First-principles data

crystal & space group & method & cell parameter a [Å] & measured \\
\hline
cubic Er-Pt compound ErPt3 & Pm-3m & BLYP & 4.182 & a = 4.05 Å (ordered Cu3Au type) \\